manganese(II) tantalate (MnTa2O6) [P4_2/mnm] / r2SCAN+U / bulk modulus: 196 GPa
Pt2Al3Si [Cmc21] / r²SCAN / shear modulus: 37 GPa / Young's modulus: 104 GPa
NaCl-type manganese mononitride / r²SCAN / volume: 9.2 Å³ per atom
FeSi-type cobalt monosilicide / PBEsol / net magnetic moment: 0.00 μB per atom